Simulation summary

Q: What does ωB97X-D3(BJ) give for gaseous CoCp(CO)(SMe2)⁺ (doublet, cation of: carbonyl(cyclopentadienyl)(dimethyl sulfide)cobalt)?
A: The Hirshfeld spin on the bound CO is 0.00 and the Hirshfeld spin population on the dimethyl sulfide ligand is 0.01.